According to r2SCAN+SOC, ordered BaMg0.75Zn0.25 [P4/mmm] ((001)-plane biaxial strain: +2.4%) has a volume per atom of 40.5 Å3/atom. At the SOGGA level, Al6Ga2N6AsP [Cm] (under uniaxial strain of +3% in the [100] direction, other dimensions fixed) shows a strain energy of 9.668 meV/atom and a σ_uniaxial (tensile > 0) of 7.981 GPa. According to BEEF-vdW, Sn3Si3C4Ge2 [Pmm2] has a formation energy per atom of 0.30 eV per atom. According to SevenNet-l3i5 (machine-learned potential), CoPdSi [P63/mmc] has an incompressibility of 218 GPa. At the LDA (VWN) level, SnAlV6 [Pm-3] shows a net magnetization of 0.00 μ_B/atom. At the r²SCAN level, Sr2VO4 [I4/mmm] (on the lattice of Sr2SiO4) shows an average nearest-neighbor distance of 2.031 Å and a mean distance between the vanadium site and the 6 closest atoms of 1.890 Å. According to WC, Rb2VBr5 [I4mm] (-1.6% uniaxial strain along [001]) has a spin polarisation near the Fermi level of 100 % and a maximum local spin moment of 1.829 μ_B. According to GGA-PBEsol, FeMn3B3C [Pm] ((001)-plane biaxial strain: +0.8%) has a lattice parameter along the a axis of 4.027 Å, a b of 2.909 Å, a lattice parameter c of 5.390 Å, a D_calc of 6.972 g/cm^3, an average nearest-neighbor distance of 1.933 Å and a shortest B–X distance (X in the first shell) of 1.731 Å. At the PET-OMAD-S (machine-learned potential) level, RbCl3 [R-3m] shows a lowest optical phonon frequency at Γ (imaginary shown as negative) of 52.27 cm^-1. According to GGA-PBEsol, RuAg [P4/mmm] (keeping the AgCu lattice) has an average DOS within approximately ±0.2 eV of the Fermi level of 1.425 states/eV per atom and a Fermi velocity averaged over the Fermi surface of 3.465 10⁵ m/s. At the DD-RSH-CAM level, ZnPtY2O6 [R-3] shows a calculated energy gap of 4.79 eV. According to r2SCAN+rVV10, NbCrBa2O6 [Fm-3m] (under uniaxial strain of -0.8% in the [111] direction) (remark: not the ground state) has an electron effective mass of 0.64 m_e.